DFT results

At the transition-state theory on r2SCAN+rVV10 level, H2 adsorbed on a full inhibitor layer of chlorotrimethylsilane (bound by SiMe3Cl + H* → SiC3H9* + HCl; 2.7 per nm²) on non-crystalline Al₂O₃ with 7.2 surface OH groups per square nanometer (1.11 nm² periodic slab, gas held at 10 Pa) (remark: this method missed its lab check on layers' densities and losses; one patch of a glass that a learned potential made; the slab has a lower form) shows a log10(equilibrium coverage) of the molecularly adsorbed species at 250 °C, as a fraction of sites and with reactions neglected of -9.1.
According to transition-state theory on optB88-vdW//r2SCAN+rVV10, tricarbonyl(trimethylenemethane)ruthenium adsorbed on a full inhibitor layer of methanesulfonic acid (bound by MeSO3H + NH2* → CH3SO3* + NH3; 3.4 per nm²) on amorphous Si₃N₄ surface with 4.3 NH₂ nm⁻² and 4.3 NH nm⁻² (1.16 nm² periodic slab, gas held at 10 Pa) (remark: not checked against measurements; one patch of a glass that a learned potential made; the slab has a lower form; with estimated vibrations) has a log10(equilibrium coverage) of the molecularly adsorbed species at 250 °C, as a fraction of sites and with reactions neglected of -6.7.
At the transition-state theory on HSE06-D3(BJ)//r2SCAN+rVV10 level, MoOCl4 adsorbed on a full inhibitor layer of butylphosphonic acid (bound by BuPO3H2 + OH* → PC4H10O3* + H2O; 3.4 per nm²), less one molecule per cell, on non-crystalline SiO₂ with 4.1 surface OH groups per square nanometer (1.45 nm² periodic slab, gas held at 10 Pa) (remark: not checked against measurements; one patch of a glass that a learned potential made; the slab has a lower form; with estimated vibrations) shows a log10(equilibrium coverage) of the molecularly adsorbed species at 400 °C, as a fraction of sites and with reactions neglected of -2.5.
At the transition-state theory on r2SCAN+rVV10 level, isopropanol adsorbed on clean Ru(0001) surface (1.01 nm² periodic slab, gas held at 10 Pa) shows a log10(equilibrium coverage) of the molecularly adsorbed species at 250 °C, as a fraction of sites and with reactions neglected of -2.3.
At the transition-state theory on optB88-vdW//r2SCAN+rVV10 level, tetrakis(dimethylamido)hafnium adsorbed on a full inhibitor layer of pyridine (bound by pyridine → C5H4N* + ½ H2; 4.7 per nm²), less one molecule per cell, on clean Cu(111) surface (1.48 nm² periodic slab, gas held at 10 Pa) (remark: not checked against measurements; with estimated vibrations) shows a log10(equilibrium coverage) of the molecularly adsorbed species at 250 °C, as a fraction of sites and with reactions neglected of -4.8.
According to transition-state theory on optB88-vdW//r2SCAN+rVV10, bis(tert-butylimido)bis(dimethylamido)molybdenum adsorbed on a full inhibitor layer of aniline (bound by aniline → C6H6N* + ½ H2; 2.0 per nm²) on clean W(110) surface (1.48 nm² periodic slab, gas held at 10 Pa) (remark: not checked against measurements; with estimated vibrations) has a log10(equilibrium coverage) of the molecularly adsorbed species at 250 °C, as a fraction of sites and with reactions neglected of -4.4.
At the transition-state theory on rev-vdW-DF2//r2SCAN+rVV10 level, (2,4-dimethylpentadienyl)(ethylcyclopentadienyl)ruthenium adsorbed on a full inhibitor layer of trimethoxy(propyl)silane (bound by Si(nPr)(OMe)3 → SiC5H13O2* + CH3O*; 1.7 per nm²), less one molecule per cell, on bare TiN(100) (1.78 nm² cell, gas at 10 Pa) (remark: not checked against measurements; its electronic state is in doubt; with estimated vibrations) shows a log10(equilibrium coverage) of the molecularly adsorbed species at 250 °C, as a fraction of sites and with reactions neglected of -7.9.
According to transition-state theory on r2SCAN+rVV10, bis(2,4-dimethylpentadienyl)ruthenium adsorbed on bare Mo(110) (1.12 nm² cell, gas at 10 Pa) (remark: the adsorbed molecule has a nearly broken bond) has a log10(equilibrium coverage) of the molecularly adsorbed species at 250 °C, as a fraction of sites and with reactions neglected of 0.0.
At the transition-state theory on HSE06-D3(BJ)//r2SCAN+rVV10 level, MoCl5 adsorbed on non-crystalline TiO₂ with 4.1 surface OH groups per square nanometer (1.46 nm² periodic slab, gas held at 10 Pa) (remark: not checked against measurements; includes a surface proton's move; one patch of a glass that a learned potential made) shows a log10(equilibrium coverage) of the molecularly adsorbed species at 250 °C, as a fraction of sites and with reactions neglected of -0.2.
At the transition-state theory on optB88-vdW//r2SCAN+rVV10 level, MoO2Cl2 adsorbed on wurtzite CoO(0001) with 5.7 bridging OH per nm² (a model of cobalt's native oxide) (1.40 nm² cell, gas at 10 Pa) (remark: not checked against measurements; includes a rearrangement of the surface; this method nearly closes the oxide's gap) shows a log10(equilibrium coverage) of the molecularly adsorbed species at 250 °C, as a fraction of sites and with reactions neglected of 0.0.
According to transition-state theory on rev-vdW-DF2//r2SCAN+rVV10, tetrakis(ethylmethylamido)hafnium adsorbed on bare amorphous HfO2 (1.19 nm² cell, gas at 10 Pa) (remark: this method missed its lab check on desorption; crowded by its periodic images; one patch of a glass that a learned potential made; the adsorbed molecule has a nearly broken bond) has a log10(equilibrium coverage) of the molecularly adsorbed species at 250 °C, as a fraction of sites and with reactions neglected of 0.0.
At the transition-state theory on HSE06-D3(BJ)//r2SCAN+rVV10 level, AsH3 adsorbed on Si₀.₅Ge₀.₅(100)-2×1 surface with one hydrogen atom bonded to each end of every dimer (1.22 nm² periodic slab, gas held at 10 Pa) (remark: not checked against measurements; one random arrangement of the alloy) shows a log10(equilibrium coverage) of the molecularly adsorbed species at 250 °C, as a fraction of sites and with reactions neglected of -7.6.